the aqueous oxidation of the Si-Si bond of SiF3-SiH2BH3⁻ (a cluster model of boron-doped silicon) by peracetic acid (3 further explicit waters, etchant at 1 mol/L, multistep oxidation) was studied in r2SCAN-D4/SMD//B3LYP-D4 (remark: this method missed its lab check; the change with temperature is unreliable), where its log10 of the Eyring rate constant per bond (s⁻¹) at 80 °C and 1 M etchant equals 6.0.
Within PBE0-D3(BJ)/SMD//B3LYP-D4, the aqueous oxidation of the Si-P bond of SiH2(OH)-PH2 (a cluster model of phosphorus-doped silicon) by H2O2 with F⁻ (3 further explicit waters, etchant at 1 mol/L, its parts already together, multistep oxidation) (remark: this method missed its lab check; the change with temperature is unreliable) is found to have a lg(k/s⁻¹) per bond from Eyring theory at 80 °C and c(preassociated etchant) = 1 mol/L of 2.1.
Within ωB97M-V/C-PCM//B3LYP-D4, the cleavage by HF jointly with H$_3$O⁺ in water of the Si-O bond linking Si(OH)$_3$ and OSi(CH$_3$)$_3$ in a cluster model of a silylated oxide or low-k film (3 further explicit waters, etchant at 1 mol/L, its parts already together, associative path) (remark: this method missed its lab check; the change with temperature is unreliable) is found to have a lg(k/s⁻¹) per bond from Eyring theory at 80 °C and c(preassociated etchant) = 1 mol/L of -0.1.
Within ωB97M-V/C-PCM//B3LYP-D4, the aqueous cleavage of the Si-O bond of Si(C2H5)(CH3)2-OSiH3 (a cluster model of a silylated oxide or low-k film) by HF2⁻ (3 further explicit waters, etchant at 1 mol/L, associative path) (remark: this method missed its lab check; the change with temperature is unreliable) is found to have a log10 of the Eyring rate constant per bond (s⁻¹) at 80 °C and 1 M etchant of -2.5.
the wet-etch step in which aqueous F⁻ breaks the Si-Br bond of Si(SiH$_3$)$_3$-Br (a model cluster for silicon previously etched with a halogen) (no further explicit waters, etchant at 1 mol/L, direct path with no adduct) was studied in r2SCAN-D4/SMD//B3LYP-D4 (remark: this method missed its lab check; the change with temperature is unreliable; rough, as its top isn't a saddle; with so few waters the barrier may be far off), where its log10 of the Eyring rate constant per bond (s⁻¹) at 80 °C and 1 M etchant equals 9.6.
Within ωB97M-V/C-PCM//B3LYP-D4, the aqueous cleavage of the Si-N bond of Si(OSi(OH)3)(OH)2-NHSiH3 (a cluster model of nitride with silica on it) by F⁻ with NH4⁺ (3 further explicit waters, etchant at 1 mol/L, its parts already together, associative path) (remark: this method missed its lab check; the change with temperature is unreliable; ωB97M-V's Si-N barriers are far below those from measured etch rates) is found to have a lg(k/s⁻¹) per bond from Eyring theory at 80 °C and c(preassociated etchant) = 1 mol/L of 6.1.
Within LC-ωPBE-D3(BJ)/SMD//B3LYP-D4, the aqueous oxidation of the Si-C bond of Si(OSiH3)2(OH)-CH3 (a cluster model of a low-k organosilicate) by H2O2 with F⁻ (3 further explicit waters, etchant at 1 mol/L, its parts already together, multistep oxidation) (remark: this method missed its lab check; the change with temperature is unreliable) is found to have a lg(k/s⁻¹) per bond from Eyring theory at 80 °C and c(preassociated etchant) = 1 mol/L of -16.8.
the aqueous cleavage of the Al-N bond of Al(OH)2(H2O)-NHAl(OH)2(H2O) (a cluster model of AlN) by NH3 (3 further explicit waters, etchant at 1 mol/L, a path on which the metal first binds the new group) was studied in ωB97M-V/SMD//B3LYP-D4 (remark: this method missed its lab check; the metal has fewer neighbors than in many solids, so may react far more easily than its film; the metal may hold too few waters; ωB97M-V's barriers on metals are below measured ones; forms with a further bridge, which can be much lower, were left out), where its log10 of the Eyring rate constant per bond (s⁻¹) at 25 °C and 1 M etchant equals 2.3.